Simulation summary

With DFT (r2SCAN), we obtain for LuIrSn [P-62m] an atomic volume of 20 Å³ per atom. Calculations on KPrPdO3 [C2/m] with DFT (PBE) yield a crystal density of 5.65 g/cm^3 and an energy above the convex hull of competing phases of 10 meV per atom.